Computed values

Formula, Case, Functional, Remark, Result
N out-diffusion at the Mo(100) surface, "the most weakly bound atom of an adsorbed layer of 5.0 N atoms/nm² (4 per cell), with the others left on the surface, from its most stable site up to 2.15 Å deep to that on the surface", RPBE on rescaled rev-vdW-DF2 geometries, not checked against measurements, overall ΔE‡ (no ZPE correction) 0.08 eV
beta-Si₃N₄, "C_Si–V_N center, on the N site with 3 Si neighbours at a mean 1.73 Å, net spin 1 μB at charge 0 and 0 μB at charge -1, in a metastable form at charge -1", DFT (r2SCAN), such energies were too low in their lab check, "vertical transition energy for radiative electron capture, initial charge state 0 0.43 eV; vertical electron photoionization energy of the defect in charge state -1 3.26 eV; Eem^vert (h⁺ capture, initial q = -1) 1.73 eV; vertical excitation energy from the VBM to the defect level, initial charge state 0 4.56 eV"